{"formula": "TaWSSe3", "sg": "P3m1", "case": "neutral W vacancy (next to 6 Se), 36-atom cell, from the pure elements", "xc": "MACE-MPA-0 (machine-learned potential)", "remark": "doubtful: it includes the strain energy of another functional's geometry", "defect formation energy [eV]": 3.04}
{"formula": "ZnPd2Mg", "sg": "I4/mmm", "case": "neutral Pd antisite on the Zn site, vs. pure elements, 32 atoms/cell", "xc": "DFT-HSE06", "remark": "doubtful: it includes the strain energy of another functional's geometry", "defect formation energy [eV]": 0.42}
{"formula": "GaPt2Fe", "sg": "I4/mmm", "case": "neutral Ga antisite on the Fe site, vs. pure elements, 32 atoms/cell", "xc": "DFT-r2SCAN", "remark": "doubtful: it includes the strain energy of another functional's geometry", "defect formation energy [eV]": -0.15}
{"formula": "Pd3Se2", "sg": "R32", "case": "neutral Pd-on-Se antisite, 45-atom cell, Pd-rich", "xc": "PET-OMAD-S (machine-learned potential)", "defect formation energy [eV]": 1.68}
{"formula": "MgCd2HgSe4", "sg": "Pmm2", "case": "neutral Hg vacancy, 32-atom cell, from the pure elements", "xc": "DFT-PBEsol", "defect formation energy [eV]": 2.62}
{"formula": "Al4Ga2InP7", "sg": "Imm2", "case": "neutral missing Ga atom (site 1 of 2), vs. pure elements, 28 atoms/cell", "xc": "PBEsol+D3(BJ)", "remark": "doubtful: it includes the strain energy of another functional's geometry", "defect formation energy [eV]": 3.20}
{"formula": "AlAsSe3", "sg": "C2/m", "case": "neutral missing Se atom (next to 2 Al and 1 As), vs. pure elements, 30 atoms/cell", "xc": "r2SCAN+rVV10", "defect formation energy [eV]": 2.08}
{"formula": "Ti2Mg2SrO7", "sg": "Imm2", "case": "neutral missing Ti atom, vs. pure elements, 24 atoms/cell", "xc": "DFT-PBEsol", "defect formation energy [eV]": 15.06}
{"formula": "Au4Ba3", "sg": "R-3", "case": "neutral missing Au atom (site 2 of 3), 28-atom cell, Au-rich growth conditions", "xc": "PET-OMAD-S (machine-learned potential)", "defect formation energy [eV]": 0.54}
{"formula": "alpha-sodium thioantimonate", "case": "neutral missing Sb atom, vs. pure elements, 32 atoms/cell", "xc": "SCAN+rVV10", "remark": "doubtful: it includes the strain energy of another functional's geometry", "defect formation energy [eV]": 6.04}
{"formula": "Zr3NbC4", "sg": "Cmmm", "case": "neutral C vacancy (next to 1 Nb and 5 Zr), 32-atom cell, from the pure elements", "xc": "MS-B86bl", "remark": "doubtful: it includes the strain energy of another functional's geometry", "defect formation energy [eV]": 0.89}
{"formula": "GaCuMg6O8", "sg": "P4/mmm", "case": "neutral Cu antisite on the Mg site (site 1 of 3), vs. pure elements, 32 atoms/cell", "xc": "DFT-r2SCAN", "defect formation energy [eV]": 4.17}